{"formula": "Li3PtGe", "sg": "P-6", "xc": "r2SCAN meta-GGA", "ΔH_f [eV/atom]": -0.30}